DFT results

LAK on r2SCAN geometries gives an O atom (neighbours Zn at 1.98 Å (which has 4 O), Zn at 2.00 Å (5 O), In at 2.07 Å (5 O), In at 2.29 Å (4 O); 2.69 Å from the defect) at interstitial H (charge -1; as H on metal; nearest metals In at 1.8 Å, In at 2.9 Å, Zn at 3.3 Å, In at 3.4 Å and Zn at 3.5 Å) in amorphous InGaZnO4 of low density (5.24 g/cm³) (remark: such values missed their lab check; a learned potential made the glass; usually not the lowest form at this charge; the sign means little, as η is near 1) a ¹⁷O quadrupolar coupling constant C_Q of 2.30 MHz and a quadrupolar asymmetry parameter ηQ of 0.99.
B2GP-PLYP-D3(BJ)//ωB97X-D3(BJ) gives the gas-phase dissociation LaCl2(OMe) → LaCl(OMe) + Cl (remark: not checked against measurements) a ΔE_diss(0 K) of 5.26 eV.